DFT results

Si₂N₂O (Cmc2₁, No. 36), complex of a missing O atom and H in an interstitial position by PBE0 (remark: v_O–H_i(+3) is lower with its parts further apart; the atom fills the vacancy) => (3+/+) charge transition level above the VBM 0.40 eV
BiMg₂O₂(PO₄) (Pnma, No. 62), Li-on-Mg substitution, Wyckoff 4c, x = 0.41, y = 0.25, z = 0.8 by DD-RSH-CAM (remark: further charges may be stable) => (0/-) charge transition level above the VBM 1.63 eV, (0/-) charge transition level below the CBM 4.92 eV
strontianite (SrCO3) (Pnma), O vacancy, site 8d at 0.09 0.03 0.82 by HSE06 => (2+/+) charge transition level above the VBM 1.66 eV, (2+/+) charge transition level below the CBM 4.78 eV, (+/0) charge transition level above the VBM 2.52 eV, (+/0) charge transition level below the CBM 3.92 eV, (0/-) charge transition level above the VBM 5.65 eV, (0/-) charge transition level below the CBM 0.79 eV
NdBi2O4Br (P4/mmm), Br on O's site by HSE06 (remark: further charges may be stable; 4f levels left out) => (+/0) charge transition level above the VBM 2.14 eV, (+/0) charge transition level below the CBM 0.00 eV
Ag₃BiO₃ (silver bismuth oxide) (I4₁, No. 80), Bi on the Ag site, site 8b, x/a = 0.03, y/b = 0.59, z/c = 0.12 by DD-RSH-CAM (remark: further charges may be stable) => (2+/0) charge transition level above the VBM 2.02 eV, (2+/0) charge transition level below the CBM 0.95 eV, (0/2-) charge transition level above the VBM 2.07 eV, (0/2-) charge transition level below the CBM 0.90 eV
La₂MgGeO₆ (R3̄, No. 148), missing Ge atom by r²SCAN with HSE06 band edges (remark: further charges may be stable) => (0/2-) charge transition level above the VBM 1.58 eV, (0/2-) charge transition level below the CBM 4.41 eV, (2-/3-) charge transition level above the VBM 1.66 eV, (2-/3-) charge transition level below the CBM 4.34 eV, (3-/4-) charge transition level above the VBM 1.80 eV, (3-/4-) charge transition level below the CBM 4.20 eV
perovskite SrHfS₃, native Sr interstitial by r²SCAN with HSE06 band edges (remark: further charges may be stable) => (2+/+) charge transition level above the VBM 2.31 eV, (2+/+) charge transition level below the CBM 0.02 eV, (+/0) charge transition level above the VBM 2.32 eV, (+/0) charge transition level below the CBM 0.00 eV
monoclinic Ga₂O₃, complex of a Fe-on-Ga substitution and a Si-on-Ga substitution by HSE06 => (2+/+) charge transition level above the VBM 0.39 eV, (2+/+) charge transition level below the CBM 3.79 eV, (+/0) charge transition level above the VBM 3.36 eV, (+/0) charge transition level below the CBM 0.82 eV
antiperovskite K₃OI, missing O atom by DD-RSH-CAM (remark: further charges may be stable) => (2+/+) charge transition level above the VBM 1.70 eV, (2+/+) charge transition level below the CBM 2.54 eV, (+/0) charge transition level above the VBM 3.28 eV, (+/0) charge transition level below the CBM 0.96 eV
Ag₂Ga₂TeSe₃ (C2, No. 5), F-on-Se substitution, Wyckoff 4c, x = 0.25, y = 0.23, z = 0.29 by r²SCAN+rVV10 with HSE06 band edges => (+/-) charge transition level above the VBM 0.89 eV, (+/-) charge transition level below the CBM 0.48 eV
wurtzite-stannite Cu₂MgSiSe₄, H in an interstitial position by HSE06 => (+/-) charge transition level above the VBM 0.89 eV, (+/-) charge transition level below the CBM 1.29 eV
HgZn2Se3 (Cc), Li on Zn's site, site 4a at 0.0 0.25 0.51 by r²SCAN+rVV10 with HSE06 band edges => (0/-) charge transition level above the VBM 0.04 eV, (0/-) charge transition level below the CBM 1.40 eV
theta-Al₂O₃, missing Al atom, 4i Wyckoff site with reduced coordinates (0.09, 0, 0.3) by r²SCAN with HSE06 band edges => (2-/3-) charge transition level above the VBM 2.81 eV, (2-/3-) charge transition level below the CBM 3.75 eV
Sr₃Sc₂O₆ (strontium scandium oxide) (I4/mmm, No. 139), H in an interstitial position by HSE06 => (+/-) charge transition level above the VBM 2.42 eV, (+/-) charge transition level below the CBM 1.62 eV
Ca₂GeO₄ (Pnma, No. 62), missing O atom, 8d: 0.16, 0.54, 0.28 by r²SCAN with HSE06 band edges (remark: further charges may be stable) => (2+/0) charge transition level above the VBM 2.57 eV, (2+/0) charge transition level below the CBM 2.89 eV
wurtzite-stannite Cu₂HgSiSe₄, N-on-Se substitution, Wyckoff site 2a, x = 0, y = 0.29, z = 0.84 by DD-RSH-CAM => (0/-) charge transition level above the VBM 0.78 eV, (0/-) charge transition level below the CBM 0.67 eV